DFT results

At the DFT (PBEsol) level, MgNiSb (Pnma) (wavelength: 633, thickness: 10) shows a chroma of 7, a planar-surface αs of 49 %, a T_vis (daylight, 10 nm thick film) of 30 %, a spectral width of the hyperbolic region of 0.00 eV, a 633 nm reflectivity contrast between light polarizations of 5 points and a redness minus yellowness (a* − b*) of 2.

At the linear response in PBEsol level, BeHfB (Pmmm) shows a dimensionless e-ph coupling constant of 0.46.